DFT results

orthorhombic ruthenium molybdenum silicide RuMo$_3$Si$_8$ (Cmmm), neutral molybdenum monovacancy (V$_{Mo}$) (site 1 of 2), cell size N$_{atoms}$ = 24 by PW91 -> electronic density of states near the Fermi level (within about 0.4 eV) 0.371 states/eV per atom
fcc cadmium metal, (111)-oriented surface, t$_{film}$ = 22.7 Å by PBEsol (remark: doubtful) -> surface energy 0.5 J/m²; vs experiment: Cd (phase not stated): mean surface energy = 0.675 J/m² (563 to 573 K)
PdPtTe2 (P-3m1) by WC (remark: doubtful: it includes the strain energy of another functional's geometry) -> ΔH$_f$ -0.3 eV atom⁻¹
trigonal zirconium tungsten carbide ZrWC (P3m1), (11-20)-oriented surface, t$_{film}$ = 7.8 Å by PBEsol -> average nearest-neighbor distance 2.105 Å, slab thickness d between the centres of the outermost atoms 6.438 Å, shortest nearest-neighbor distance 1.990 Å
trigonal ordered In$_{0.5}$Ga$_{0.5}$P (P3m1), (11-20)-oriented surface, t$_{film}$ = 4.0 Å by PET-OMat-S (machine-learned potential) -> surface energy 0.4 J/m²
trigonal Re1 S6 Se2 W3 (P3m1) by PBE+D3(BJ) -> average volume per atom 18 A^3/atom
zinc-blende GaN (F-43m) by PBE -> calculated band-gap energy 1.5 eV; vs experiment: band gap = 3.3 eV (zincblende, 0 K, direct)
RuNiSi2 (P21), (100) surface, 4.6 Å film by optB88-vdW (remark: doubtful: it includes the strain energy of another functional's geometry) -> surface energy 2.5 J/m²
PdIn (P4/mmm), Hg substituting for In, under +1% of biaxial strain in the (001) plane, 25% Hg by PW91 -> electronic density of states near the Fermi level (within about 0.4 eV) 0.416 states/eV per atom
WTaS4 (P-6m2), Br substituting for S (next to 3 Ta), 1 in 16 by SCAN -> electronic density of states near the Fermi level (within about 0.4 eV) 0.227 states/eV per atom
TiN (titanium mononitride), (001)-oriented surface, t$_{film}$ = 4.2 Å by LDA -> surface energy 1.8 J/m²
Ge2Sb4Se3Te5 (Cm) by HSE06@PBE -> calculated minimum direct band gap 0.535 eV
Sc2 Se2 Te1, neutral tellurium monovacancy (V$_{Te}$) in a sheet, relative to the pure elements, supercell of 35 atoms by SevenNet-0+D3(BJ) (machine-learned potential) -> E$_f$ 1.6 eV
rhombohedral magnesium aluminum niobium oxide Mg$_2$AlNbO$_6$ (R3), germanium substituting for aluminum (Ge$_{Al}$), 1 out of 4 by mBJ -> cell spin magnetic moment 1 Bohr magnetons, largest single-site spin moment (m$_{max}$) 0.252 Bohr magnetons
trigonal Ge2 Pb1 Si1 (P3m1), (11-20)-oriented surface, t$_{film}$ = 10.4 Å by LDA (remark: doubtful: it includes the strain energy of another functional's geometry) -> surface energy 0.7 J/m²
rhombohedral boron nitride, 2D sheet, thickness of 5 layers by LDA (remark: doubtful) -> E$_{vac}$ − E$_{CBM}$ 1.9 eV; vs experiment: BN (cubic, F-43m): electron affinity = -0.3 eV